Al3Ni2 (R-3m, #166), +3% biaxial strain parallel to (11-20)
functional: SevenNet-l3i5 (machine-learned potential)
energy difference ΔE with respect to the unstrained lattice: 12.05 meV per atom
average of the two in-plane principal stresses (tension taken as positive): 4.511 GPa

NaLaPt10 (P6/mmm, #191)
functional: PET-OMat-S (machine-learned potential)
c44: 72.60 GPa